DFT results

Formula & Symmetry & Case & Method & Remark & Result & observed \\
\hline
silver indium telluride & R3m & neutral vacancy on the tellurium sublattice (next to 3 Ag and 1 In), 28-site supercell & r2SCAN meta-GGA & - & DOS within ~0.4 eV of E_F 0.089 states/eV per atom & - \\
TiGeSi & F222 & (110) surface, 8.5 Å film & DFT (PBE) & - & mean nearest-neighbour distance 2.546 Å; film thickness measured between the outermost atomic centers 7.601 Å; shortest interatomic distance d_min 2.502 Å & - \\
HfSn2S6 & C2/m & free-standing 2D crystal, number of layers: 2 & PBE+D3(BJ) & - & mean nearest-neighbour distance 2.561 Å; separation of the outermost nuclei along the surface normal 8.819 Å; mean layer spacing 5.851 Å & - \\
ordered InTe0.5Se0.5 & P63mc & free-standing 2D crystal, 1-layer-thick film & LDA+SOC & - & theoretical energy band gap 0.69 eV & - \\
In2GaAlN4 & I-4 & neutral vacancy on the indium sublattice (site 1 of 2), 32-atom cell, μ_i = μ_i(pure element) & DFT (PBE) & doubtful: it includes the strain energy of another functional's geometry & ΔE_f 5.07 eV & - \\
fcc cobalt & - & (110) surface plane, 6.2-Å-thick slab & r2SCAN meta-GGA & doubtful: it includes the strain energy of another functional's geometry & specific surface energy 2.74 J m-2 & Co (Fm-3m): mean surface energy 2.282 J/m² (high temperature, near melting point) \\
Ti3GaAl2 & - & film with its surfaces parallel to the (001) planes, thickness ≈ 14 Å, indexed as {101} in the underlying tetragonal cell & DFT (PBEsol) & - & work function φ 4.19 eV & - \\
ordered Cd0.25Zn0.75Se & P-43m & - & WC & - & mean atomic volume 24.4 Å3/atom & - \\
CaF2-type platinum dialuminide & - & gallium atom occupying an aluminum lattice site, 1 of 16 replaced & DFT (PBE) & - & DOS within ~0.4 eV of E_F 0.393 states/eV per atom & - \\
ordered Sb2Se1.5Te1.5 & C2/m & - & DFT (PBE) & - & formation energy per atom -0.18 eV/atom & - \\
NiPt & - & film with its surfaces parallel to the (110) planes, ~12 Å thick ({100} of the parent cubic lattice), outermost Pt replaced by Si & DFT (PBE) & - & magnetic moment 0.17 Bohr magnetons per atom & - \\
TaSiC2 & P63mc & - & DFT (PBEsol) & - & DOS within ~0.4 eV of E_F 0.282 states/eV per atom & - \\
Na4SiGeO6 & Cm & - & DFT (PBEsol) & - & ρ_calc 2.977 g cm⁻³; mean nearest-neighbour distance 1.882 Å; unit cell dimension a 6.175 Å; b lattice parameter 10.71 Å; unit-cell edge length c 4.870 Å; β (conventional cell) 90.11 ° & - \\
tetragonal CuZr2 & - & - & WC & - & DOS within ~0.2 eV of E_F 0.642 states/eV per atom; average electron speed at the Fermi level 3.934 10⁵ m/s & - \\
YScTa2O8 & P2 & molybdenum atom occupying a tantalum lattice site (site 1 of 2), 1 of 4 replaced & optB88-vdW & - & net spin magnetic moment per cell 1 μB; largest on-site spin moment 0.718 μB & - \\
Zr2SSe2Te & P3m1 & bismuth atom occupying a selenium lattice site (site 4 of 4), 1 of 12 replaced & PBE+D3(BJ) & doubtful & DOS within ~0.4 eV of E_F 0.512 states/eV per atom & - \\